DFT results

PBEsol predicts that PbZrO3 (lead(II) zirconate) in No. 62 has a ΔE relative to Pbam of 6.92 meV atom⁻¹.
RPBE gives Nb2O5 in Pmmn (remark: doubtful: it includes the strain energy of another functional's geometry) a ΔE relative to Pbam of -9.40 meV atom⁻¹.
SCAN predicts that Mn2 O5 Sr2 in No. 123 (started as Cmmm) (remark: not the ground state; doubtful: it includes the strain energy of another functional's geometry) has a ΔE relative to Pbam of 46.21 meV atom⁻¹.
PBE gives Ta2O5 (ditantalum pentoxide) in No. 59 (remark: doubtful: it includes the strain energy of another functional's geometry) a ΔE relative to Pbam of -59.48 meV atom⁻¹.